Simulation summary

DFT (PBEsol) predicts that tetragonal BaZn2GeGa (I4mm) has a softest optical mode frequency at q = 0 (negative if unstable) of 61.61 cm^-1, a phonon contribution to the basal-plane electrical resistivity at room temperature of 22.58 μΩ cm, a ρ_ph(300 K) along c of 29.68 μΩ cm, an electron-phonon coupling parameter of 0.462 and an electronic mean free path ℓ at room temperature of 7.611 nm.
DFT (r2SCAN) gives triclinic Ga3Zr4Hf2O3 (P1) a density of states within about 0.4 eV of the Fermi energy of 0.635 states/eV per atom, a highest Γ-point phonon frequency of the simulation cell of 449.8 cm^-1 and a mixing energy relative to Hf2GaO and Zr2GaO in the R3m structure of -1.074 meV per atom.